DFT results

At the PET-MAD-S 1.6+D3(BJ) (machine-learned potential) level, Li4HF3 (No. 221) shows a shear modulus (Hill average) of 56.56 GPa, a Young's modulus (Hill average) of 132.7 GPa, an elastic constant C11 of 132.8 GPa, an elastic constant C12 of 35.13 GPa, an elastic constant C44 of 62.40 GPa and a Poisson's ratio (Hill average) of 0.173.

At the DFT (r2SCAN) level, LiYbAu2P2 (No. 164) shows a shear modulus (Hill average) of 21.77 GPa, a Young's modulus (Hill average) of 58.49 GPa, an elastic constant C11 of 173.1 GPa, an elastic constant C12 of 104.4 GPa, an elastic constant C13 of 28.71 GPa and an elastic constant C33 of 47.65 GPa.

At the PET-OMAD-S (machine-learned potential) level, TiNbAl6 (Cmmm) shows a shear modulus (Hill average) of 87.26 GPa, a Young's modulus (Hill average) of 206.3 GPa, a Poisson's ratio (Hill average) of 0.182, a longitudinal speed of sound in a polycrystal of 7.472 km/s, a transverse speed of sound in a polycrystal of 4.659 km/s and an elastic Debye temperature of 611.3 K.

At the MACE-MPA-0 (machine-learned potential) level, InAg2SnBi (No. 12) shows a shear modulus (Hill average) of 8.40 GPa, a Young's modulus (Hill average) of 23.64 GPa, a Poisson's ratio (Hill average) of 0.407, a longitudinal speed of sound in a polycrystal of 2.540 km/s, a transverse speed of sound in a polycrystal of 1.006 km/s and an elastic Debye temperature of 114.1 K.

According to Stillinger-Weber (force field), Cd6S5Se (No. 160) has a shear modulus (Hill average) of 39.60 GPa, a Young's modulus (Hill average) of 97.31 GPa, an elastic constant C11 of 114.7 GPa, an elastic constant C12 of 34.44 GPa, an elastic constant C13 of 30.10 GPa and an elastic constant C33 of 119.1 GPa.

According to MACE-MPA-0 (machine-learned potential), YTaN2O (No. 46) has a shear modulus (Hill average) of 101.9 GPa, a Young's modulus (Hill average) of 259.5 GPa, an energy relative to the Fmmm structure of -52.74 meV/atom, a Poisson's ratio (Hill average) of 0.274, a longitudinal speed of sound in a polycrystal of 6.318 km/s and a transverse speed of sound in a polycrystal of 3.527 km/s.

According to MACE-MPA-0 (machine-learned potential), Cs2PtBr6 (No. 225) (on the lattice of Cs2NpBr6) has a shear modulus (Hill average) of 4.20 GPa, a Young's modulus (Hill average) of 10.09 GPa, an elastic constant C11 of 11.45 GPa, an elastic constant C12 of 2.71 GPa, an elastic constant C44 of 4.09 GPa and a Poisson's ratio (Hill average) of 0.201.

At the PET-OMat-S (machine-learned potential) level, CaTiMnP2 (No. 119) (remark: doubtful: it relaxed to a cell whose proportions differ from the given one's by over 8%) shows a shear modulus (Hill average) of 36.22 GPa, a Young's modulus (Hill average) of 90.73 GPa, an elastic constant C11 of 120.8 GPa, an elastic constant C12 of 59.36 GPa, an elastic constant C13 of 35.74 GPa and an elastic constant C33 of 73.57 GPa.

At the SevenNet-0 (machine-learned potential) level, HfTi5Sn2O (No. 8) shows a shear modulus (Hill average) of 27.29 GPa, a Young's modulus (Hill average) of 76.13 GPa, a Poisson's ratio (Hill average) of 0.395, a longitudinal speed of sound in a polycrystal of 4.608 km/s, a transverse speed of sound in a polycrystal of 1.919 km/s and an elastic Debye temperature of 252.8 K.

At the DFT (PBEsol) level, Na2YScTe4 (P2/m) shows a shear modulus (Hill average) of 20.13 GPa, a Young's modulus (Hill average) of 50.34 GPa, a Poisson's ratio (Hill average) of 0.250, a longitudinal speed of sound in a polycrystal of 3.523 km/s and a transverse speed of sound in a polycrystal of 2.033 km/s.

At the SevenNet-l3i5 (machine-learned potential) level, Pd2CuGe (No. 225) shows a shear modulus (Hill average) of 14.83 GPa, a Young's modulus (Hill average) of 43.03 GPa, an elastic constant C11 of 145.8 GPa, an elastic constant C12 of 144.8 GPa, an elastic constant C44 of 46.95 GPa and a Poisson's ratio (Hill average) of 0.451.

At the MACE-MPA-0 (machine-learned potential) level, Ca3Mn2CoRu3Sb6 (No. 22) shows a shear modulus (Hill average) of 22.53 GPa, a Young's modulus (Hill average) of 61.59 GPa, a Poisson's ratio (Hill average) of 0.367, a longitudinal speed of sound in a polycrystal of 3.955 km/s, a transverse speed of sound in a polycrystal of 1.813 km/s and an elastic Debye temperature of 219.2 K.

According to MACE-MPA-0 (machine-learned potential), Cd5ZnS3Te3 (No. 8) has a shear modulus (Hill average) of 14.86 GPa, a Young's modulus (Hill average) of 39.78 GPa, a Poisson's ratio (Hill average) of 0.338, a longitudinal speed of sound in a polycrystal of 3.447 km/s, a transverse speed of sound in a polycrystal of 1.703 km/s and an elastic Debye temperature of 183.4 K.

At the PET-OMat-S (machine-learned potential) level, Hf3FeCo2 (P4/mmm) shows a shear modulus (Hill average) of 65.56 GPa, a Young's modulus (Hill average) of 171.5 GPa, an elastic constant C11 of 252.5 GPa, an elastic constant C12 of 96.94 GPa, an elastic constant C13 of 100.3 GPa and an elastic constant C33 of 241.4 GPa.

According to MACE-MPA-0 (machine-learned potential), Mn2In3 (No. 83) (remark: not the ground state) has a shear modulus (Hill average) of 12.44 GPa, a Young's modulus (Hill average) of 34.75 GPa, an elastic constant C11 of 74.04 GPa, an elastic constant C12 of 46.49 GPa, an elastic constant C13 of 47.41 GPa and an elastic constant C33 of 71.13 GPa.

According to DFT (LDA), SbCl3 (P-31m) has a shear modulus (Hill average) of 5.77 GPa, a Young's modulus (Hill average) of 15.15 GPa, an elastic constant C11 of 27.85 GPa, an elastic constant C12 of 15.62 GPa and an elastic constant C13 of 4.92 GPa.

According to SevenNet-l3i5 (machine-learned potential), Au2Cu3 (No. 166) has a shear modulus (Hill average) of 27.62 GPa, a Young's modulus (Hill average) of 77.64 GPa, an elastic constant C11 of 173.4 GPa, an elastic constant C12 of 122.3 GPa, an elastic constant C13 of 108.0 GPa and an elastic constant C33 of 210.1 GPa.

According to PET-OMAD-S (machine-learned potential), C3Si3N8 (No. 174) has a shear modulus (Hill average) of 159.9 GPa, a Young's modulus (Hill average) of 397.0 GPa, an elastic constant C11 of 493.7 GPa, an elastic constant C12 of 193.4 GPa, an elastic constant C13 of 92.10 GPa and an elastic constant C33 of 560.4 GPa.

According to PET-MAD-S 1.6+D3(BJ) (machine-learned potential), Ca3AsBrCl2 (P4/mmm) has a shear modulus (Hill average) of 28.02 GPa, a Young's modulus (Hill average) of 67.98 GPa, an elastic constant C11 of 94.93 GPa, an elastic constant C12 of 9.80 GPa, an elastic constant C13 of 11.18 GPa and an elastic constant C33 of 101.6 GPa.

According to vdW-DF, Sr2AuO2I (No. 166) has a shear modulus (Hill average) of 17.52 GPa, a Young's modulus (Hill average) of 46.34 GPa, an elastic constant C11 of 74.02 GPa, an elastic constant C12 of 35.06 GPa and an elastic constant C13 of 24.60 GPa.

At the DFT (PBEsol) level, Cs2KInF6 (No. 225) (on the lattice of Cs2KNiF6) shows a shear modulus (Hill average) of 23.78 GPa, a Young's modulus (Hill average) of 63.71 GPa, an elastic constant C11 of 132.3 GPa, an elastic constant C12 of 33.06 GPa and an elastic constant C44 of 13.81 GPa.

At the PET-OMat-S (machine-learned potential) level, UFeAl (No. 189) shows a shear modulus (Hill average) of 29.54 GPa, a Young's modulus (Hill average) of 82.39 GPa, an elastic constant C11 of 141.7 GPa, an elastic constant C12 of 123.6 GPa, an elastic constant C13 of 111.3 GPa and an elastic constant C33 of 205.3 GPa.

According to PET-OMat-S+D3(BJ) (machine-learned potential), Ga2TeSe (No. 186) has a shear modulus (Hill average) of 16.44 GPa, a Young's modulus (Hill average) of 41.27 GPa, an elastic constant C11 of 77.46 GPa, an elastic constant C12 of 21.33 GPa, an elastic constant C13 of 8.82 GPa and an elastic constant C33 of 38.61 GPa.

At the SevenNet-0+D3(BJ) (machine-learned potential) level, Li2SnO3 (Cmc21) shows a shear modulus (Hill average) of 27.58 GPa, a Young's modulus (Hill average) of 72.48 GPa, a Poisson's ratio (Hill average) of 0.314, a longitudinal speed of sound in a polycrystal of 4.942 km/s, a transverse speed of sound in a polycrystal of 2.573 km/s and an elastic Debye temperature of 374.4 K.